Calculated properties

Task: estimate the DFT (PBEsol) result for FeCo2AlC (P4/mmm) (ε_biax = +2% in the (100) plane).
Answer: lowest optical phonon at the zone centre (negative if imaginary) 164.8 cm⁻¹

Task: estimate the HSE06 hybrid DFT result for Ba2MgS2Br2 (I4/mmm) (ε_biax = -1% in the (100) plane).
Answer: calculated smallest direct gap 3.795 eV